Computed values

DFT-PBE predicts that a neutral Ti-on-Si antisite (Ti_Si) (site 2 of 2) in orthorhombic TiSi₃O₈ (space group Cmmm) (24-atom cell, chemical potentials of the pure elements) (remark: doubtful: it includes the strain energy of another functional's geometry) has a defect formation energy of -0.5 eV.
PBE+D3(BJ) gives a neutral Zn vacancy (V_Zn) (site 3 of 4) in 8H-ZnS (48-atom supercell, Zn-rich conditions) (remark: doubtful: it includes the strain energy of another functional's geometry) a defect formation energy of 4.1 eV.